DFT results

the reaction 19/3 AlI3(g) + 5 NiCl2(g) → Ni5Al3(s) + 10/3 AlCl3(g) + 19/2 I2(g) was studied in CCSD(T) with measured sublimation enthalpies and rev-vdW-DF2's formation energy of the solid, where its ΔH_rxn(298 K) equals -1.82 eV.
SiCl4 adsorbed on hydrogen-terminated silicon (110) surface with one H atom on each topmost Si (1.25 nm² cell) was studied in r2SCAN+rVV10 (remark: not checked against measurements), where its molecular adsorption energy (negative if bound) equals -0.30 eV.
Within r²SCAN, a W atom (bonded to 1 O at 2.04 Å and 10 W at 2.63 to 3.36 Å; in the electrode's outer plane) in a stack of monoclinic HfO2(010) between W(110) electrodes (remark: one small model of the interface) is found to have a W Bader charge (ground state) of 0.32 e.
Within r²SCAN, an O atom (bonded to 2 In and 1 Ga; 3.60 Å from the defect) at interstitial H (charge -1; as a hydroxyl; nearest metals Ga at 2.6 Å, In at 2.6 Å, In at 2.6 Å, In at 2.7 Å and In at 3.2 Å) in amorphous In-Ga oxide (In:Ga = 1:1) (remark: not checked against measurements; a learned potential made the glass; it may ionize in a larger cell; metals trap two of the electrons, and in HSE06 such forms are almost never as stable as charge +1; without the cell's charged background, about 0.2 eV higher per unit of positive charge; with the core hole its sign may differ) is found to have an initial-state O 1s binding energy relative to the average for oxygen in the defect-free film of 0.00 eV and an O 1s binding energy shift without final-state effects, relative to the same atom in the absence of the defect of -0.15 eV.
The reaction Mo(NtBu)2(NMe2)2 → Mo(NtBu)(NMe2)2* + NtBu* (Mo(NtBu)2(NMe2)2 = bis(tert-butylimido)bis(dimethylamido)molybdenum) at a full inhibitor layer of aniline (bound by aniline → C6H6N* + ½ H2; 2.6 per nm²), less one molecule per cell, on clean Mo(110) (1.54 nm² cell) was studied in optB88-vdW//r2SCAN+rVV10 (remark: not checked against measurements), where its E_TS relative to the separated reactants equals 0.65 eV, its surface reaction barrier starting from the adsorbed state equals 1.86 eV, its transition-state energy difference between the inhibited and uninhibited surfaces (inhibited − uninhibited, each at its best site) equals 4.87 eV and its E(adsorbed products) − E(separated reactants) equals 0.52 eV.
an isolated slab with 4 metal-atom layers built from bulk P42/nmc Hf0.5Zr0.5O2 in the (110) orientation (indexed on a 3.6 × 3.6 × 5.2 Å cell, Hf and Zr in alternate planes, in-plane lattice relaxed, with areas as cut, bare, held to its symmetry) was studied in r2SCAN+rVV10 (remark: not checked against measurements; keeps its phase only while its symmetry is held), where its mean bond length in cation plane 1 from each surface, averaged over both sides equals 2.066 Å and its mean bond length in cation plane 2 from each surface, averaged over both sides equals 2.141 Å.
Within r2SCAN+rVV10, tetragonal (P42/nmc) HfO2:La with La at a cation-site fraction of 6.25% and compensating V_O at an O-site fraction of 1.56% (clamped to the polar phase's (001) plane at -2% biaxial strain, in its own lowest orientation, one quasi-random Hf30La2O63 cell) (remark: not checked against measurements; the tetragonal cell is distorted, and is tetragonal only on average) is found to have a shortest cell edge in the pseudocubic setting of 4.943 Å, a median of the three pseudocubic lattice parameters of 5.158 Å and a max(a_pc, b_pc, c_pc) of 5.231 Å.
the gas-phase reaction IrCp(CO)(NH3) → IrCp(NH3) + CO was studied in ωB97M-V//PBE0-D3(BJ) (remark: not checked against measurements), where its bond dissociation energy at 298 K (as an enthalpy) equals 258.5 kJ/mol, its reaction Gibbs energy, Δ_rG, at T = 298 K and p = 1 bar equals 206 kJ/mol, its reaction Gibbs energy, Δ_rG, at T = 500 K and p = 1 bar equals 170 kJ/mol and its reaction Gibbs energy, Δ_rG, at T = 700 K and p = 1 bar equals 134 kJ/mol.
Within r2SCAN on r2SCAN+rVV10 geometries, 180° domain wall on (100) in ferroelectric orthorhombic Pca2_1 ZrO2 with N substituted for O at the wall (with the tetragonal pattern reversed and the polar layers in register, charge -1, defect at (0.25, 0.75, 0.25) of the non-polar parent's cell, 3-fold O site, one defect per 51 Å² of wall) (remark: not checked against measurements; uncorrected for its images' field, which can attract the wall) is found to have an energy difference between the two domains (absolute value) of 0.001 eV.
SiClN(CH3)2* → N(CH3)2* + SiCl* over Ni-terminated δ-Ni2Si (100) (b < a < c) was studied in rev-vdW-DF2, where its breaking N-Si bond distance at the TS equals 2.72 Å, its ν_imag of the transition state (magnitude, slab frozen) equals 128 1/cm, its net charge on the adsorbate at the saddle point (Bader partitioning) equals -0.24 e and its ZPE correction to the forward barrier equals -0.05 eV.
The band of the torsion of OH bonded to Hf (one mode per cell) at the reacting site before the step Hf-O-H* + ZrCl4 → Hf-O-ZrCl3* + HCl (earlier: HfCl4 binds at O-H and loses Cl as HCl, then H2O replaces the grafted group's Cl with OH, releasing HCl (three times)) on α-cristobalite SiO2(101) with a single-silanol density of 4.9 nm⁻² (1.6 nm² cell) was studied in r2SCAN+rVV10 (remark: such values missed their lab check in r2SCAN+rVV10; less sure, as it couples to atoms that were held), where its harmonic frequency ω equals 429 1/cm and its harmonic band position after H → D exchange equals 327 1/cm.
Within PBE0-D3(BJ)//ωB97X-D3(BJ), the gas-phase ligand exchange Ir(EtCp)(chd) + Al(CH3)3 → Ir(CH3)(chd) + Al(EtCp)(CH3)2 (chd: 1,3-cyclohexadiene) (remark: not checked against measurements) is found to have an enthalpy of the singlet transition state for step 1 of 2 relative to the separated reactants at 298 K of 84.4 kJ/mol.
Interstitial F in zinc-blende GaAs (space group F-43m) (charge -1, no free-carrier scattering, 1e20 defects/cm³, 300 K, relaxation-time approximation) was studied in PBEsol (partly with r2SCAN force constants) + T-matrix and Boltzmann transport (remark: the same calculation in r2SCAN missed its lab check on dopants that give free carriers; the defect's scattering is probably a little low), where its frequency up to which the spectral thermal conductivity integrates to 50% of κ_lat equals 1.6 THz and its Λ_ph at 50% cumulative κ_ph equals 110 nm.
Te substituting for Cu at the Σ5 (210)[001] symmetric tilt grain boundary in fcc Cu (one Te atom per 0.14 nm² of boundary, pulled along its normal at 0 K with the lateral lattice held, 30-site bicrystal 3.6 Å across at its narrowest with boundaries 12 Å apart, strain counted from the clean bicrystal's length, tension positive) was studied in GGA-PBEsol, where its σ_n at ε = 16.5% equals 11.6 GPa and its σ_n at ε = 17.25% equals 12.0 GPa.
Within ωB97X-D3(BJ), gaseous Zn(OH)(Me-amd)⁺ (doublet, cation of: (N,N'-dimethylacetamidinato)(hydroxo)zinc) is found to have a Zn–O separation of 1.763 Å, a center-to-ligand d_min(Zn–N) of 2.071 Å, a maximum centre-to-ligand Zn–N distance of 2.101 Å, a θ_N-Zn-N of 63 °, a smallest nitrogen–zinc–oxygen angle of 138 ° and a maximum N-Zn-O angle of 159 °.
the gas-phase dissociative electron attachment e⁻ + SeOBr → SeO⁻ + Br was studied in CCSD(T)//ωB97X-D3(BJ) (remark: not checked against measurements), where its thermochemical threshold at 0 K equals 0.32 eV.
Within HSE06 on r2SCAN geometries, a Ga atom (bonded to 4 O; 3.29 Å from the defect) at interstitial H (charge -1; as H on metal; nearest metals In at 1.8 Å, In at 1.9 Å, Zn at 3.1 Å, In at 3.3 Å and Ga at 3.3 Å) in amorphous In-Ga-Zn-O (In:Ga:Zn = 4:1:1) (remark: such values missed their lab check; a learned potential made the glass; usually not the lowest form at this charge) is found to have a nuclear quadrupole coupling constant C_Q of ⁷¹Ga of -11.5 MHz.
the formation of [Fe(H2PO2)(H2O)5]²⁺ from [Fe(H2O)6]³⁺ and H2PO2⁻ in aqueous solution with release of H2O (ligand, in any protonation state: hypophosphite) was studied in ωB97M-V/C-PCM//B3LYP-D4 with no outer waters (remark: the same calculation in ωB97M-V/SMD missed its lab check), where its log10 of the complex formation constant at 25 °C equals 21.7.
interstitial hydrogen in amorphous indium gallium zinc oxide (In:Ga:Zn = 3:2:1) (174-atom sample no. 6) was studied in r²SCAN (remark: a learned potential made the glass; not checked against measurements; the RPA puts such levels lower in energy), where its conduction band minimum minus the (+1/-1) transition level from the lowest formation energy over sites in each charge state (only the hydride included for -1) equals -1.10 eV.
the gas-phase DEA reaction GeCl(NH2)3 + e⁻ → Ge(NH2)3 + Cl⁻ was studied in ωB97M-V//ωB97X-D3(BJ) (remark: not checked against measurements), where its thermochemical threshold at 0 K equals 0.69 eV.
Within r2SCAN+rVV10 on rescaled rev-vdW-DF2 geometries, Mo substituting for one Si atom at a depth of 0.6 Å in Co/Si-terminated CoSi(100) (remark: the same calculation in rev-vdW-DF2 missed its lab check on pure metals; the slab may have a lower magnetic state) is found to have an energy of segregation from the corresponding site 4.4 Å deep to this site (negative if favorable) of -0.57 eV.
Within a collision-limit estimate on ωB97M-V//PBE0-D3(BJ), the gas-phase reaction Cu(dmamp)2 → Cu(dmamp) + dmamp (dmamp: 1-dimethylamino-2-methyl-2-propoxo) (remark: not checked against measurements) is found to have a common logarithm of an upper bound on the high-pressure-limit rate constant in s⁻¹ at 200 °C of -17.9, a common logarithm of an upper bound on the high-pressure-limit rate constant in s⁻¹ at 300 °C of -11.0 and a common logarithm of an upper bound on the high-pressure-limit rate constant in s⁻¹ at 400 °C of -6.1.
Within PBE0-D3(BJ)//ωB97X-D3(BJ), the gas-phase dissociative ionization e⁻ + acac → CH3C(O)CHCO⁺ + CH3 + 2 e⁻ (parent molecule: the neutral radical of the acetylacetonato ligand) (remark: not checked against measurements) is found to have a thermochemical threshold at 0 K of 10.65 eV.
Within rev-vdW-DF2//r2SCAN+rVV10, the reaction [C4H4N]* + HfCl4 → Cl* + [C4H4N]HfCl3 at a full inhibitor layer of pyrrole (bound by pyrrole + OH* → C4H4N* + H2O; 3.3 per nm²), less one molecule per cell, on amorphous HfO2 film surface with an areal OH density of 6.7/nm² (1.19 nm² cell) (remark: not checked against measurements; one patch of a glass that a learned potential made; the separated products may be too high) is found to have a ΔE, separated reactants → separated products of -0.08 eV.